Q: What does GGA-PBEsol give for Ta2V2GaGe (C2/m)?
A: The bulk elastic modulus is 201 GPa.

Q: What does HSE give for Cu2CdSiTe4 (Fmm2)?
A: The calculated bandgap energy is 1.33 eV.

Q: What does r²SCAN+D3(BJ) give for TiBrClI (#11) (remark: doubtful: it includes the strain energy of another functional's geometry)?
A: The E_mix (ref. TiBr2I and TiCl2I, both Cmcm) is -1.907 meV/atom.

Q: What does GGA-PBEsol give for L21 Co2FeAl?
A: The unit-cell parameter a is 5.627 Å.
Experimentally, it has a = 5.73 Å (Heusler).

Q: What does GGA-PBEsol give for KLa2MnO5 (#71)?
A: The E_f is -2.64 eV/atom.

Q: What does SOGGA give for the (001) surface of LaYBi (#139) (8.9 Å thick film) (remark: doubtful: it includes the strain energy of another functional's geometry)?
A: The γ_surf is 0.84 J/m^2.

Task: estimate the rev-vdW-DF2 result for the (010) surface of α-hafnium diantimonide (3.7 Å thick film) (remark: doubtful: it includes the strain energy of another functional's geometry).
Answer: γ_surf 0.91 J/m^2

Q: What does GGA-PBEsol give for Co2NiPd2Si10 (#71)?
A: The cell volume per atom is 13.8 Å3/atom.